DFT results

Formula  Space group  Method  Result  measured
La2Ir4GaAs3  P-4m2  r²SCAN  lattice constant a 4.244 Å; lattice constant c 10.31 Å  -
YNi2B2C  I4/mmm  r²SCAN  lattice constant a 3.523 Å; lattice constant c 10.38 Å; density 6.181 g/cm³; mean distance to the nearest neighbour 1.855 Å; shortest distance between two atoms 1.494 Å  a = 3.52 Å (approximate)